Calculated properties

Q: What does DFT-PBEsol give for ordered Hf2Zr0.5Ti0.5N [Cmmm] (2/2 SL)?
A: The volume per atom is 16.6 Å^3/atom.